compound, space group, case, theory, hydrogen adsorption energy E_ads using this trial's XC functional [eV], E_ads of CO (this calculation's functional) [eV], adsorption energy of H relative to that of CO with the functional used in the trial [eV]
Cs2PdAu2, Cmce, "(010) surface, slab: large", r2SCAN+rVV10, 0.03, -1.05, 1.08